DFT results

rev-vdW-DF2 run on TiBr4/Al3Ti(110) (Al termination, CH3 precoverage 7.1 nm⁻²), slab area 1.4 × 10⁻¹⁴ cm² per cell (remark: an adsorbed state may be short-lived; the layer has a lower arrangement that the search missed; the search may have missed a lower arrangement of the layer; the layer is metastable) finished: largest Ti-Br bond length inside the adsorbate = 2.34 Å